compound & space group & case & theory & result \\
\hline
ZnMg$_2$O$_3$ & P$\bar{3}$m1, no. 164 & cadmium substitutional on zinc, 1 in 6 & HSE06 & calculated maximum bandgap in the neighbourhood of the Fermi energy 3.751 eV; calculated E$_{gap}$ (HOMO-LUMO) 3.751 eV \\
CuCl (copper(I) chloride) & - & (110) film, about 9 Å thick, with Br for the outermost Cl & PBE+D3(BJ) & ionisation energy 5.1 eV \\